Simulation summary

When the CHC(O)CHC(CH)O adsorbate on Ir(100) is calculated with rev-vdW-DF2 (remark: this method missed its lab check), the reaction energy to form it from the gases CH₄, H₂O and H₂ is 4.91 eV.